compound	method	nearest-neighbor Rh distance at the lowest-energy site [Å]	adatom height at the lowest-energy site, relative to the outermost atom of the clean surface [Å]	net Bader charge at the lowest-energy adsorption site [e]	abs(ms) of the adatom from Hirshfeld partitioning, lowest-energy adsorption site [μB]	energy in the hcp hollow less that in the fcc hollow [eV]
lone Ti ad-atom on Rh(111)	DFT-PBEsol	2.29	1.68	1.15	0.00	-0.235